Within RPBE, AlSb (F-43m) (in shear on (111) along [1-10], other stresses relaxed) (remark: the same calculation in r2SCAN missed its lab check) is found to have an ideal shear strength (first maximum of the true stress) of 4.44 GPa.
Within RPBE, tantalum disilicide (P6_222) (C40 phase, pure shear stress on the (0001) plane in the [01-10] direction) (remark: the same calculation in r2SCAN missed its lab check) is found to have an ideal shear strength (first maximum of the true stress) of 18.8 GPa.
Within PBEsol, ZnO (P63mc) (wurtzite structure, under a constant hydrostatic pressure of 8 GPa, in shear on (0001) along [1-100], other stresses relaxed, stress and strain counted from the hydrostatic state) (remark: not checked against measurements) is found to have an ideal shear strength (first maximum of the true stress) of 5.91 GPa and an engineering shear strain at peak shear stress of 31.5 %.
Within r2SCAN, germanium telluride (R3m) (polar rhombohedral, shear system (01-1-1)[10-11], other five stress components relaxed) (remark: this method missed its lab check; the functionals may not fail in the same way; the crystal gives way abruptly) is found to have an ideal shear strength (first maximum of the true stress) of 0.95 GPa.